First-principles data

formula, space group, method, C44 [GPa], C55 [GPa], C66 [GPa], C15 [GPa], C25 [GPa], C35 [GPa]
Zr₂Ti₂Co₂In₅, P2/m, r2SCAN meta-GGA, 69.5, 51.0, 72.5, -18.5, 1.1, 13.6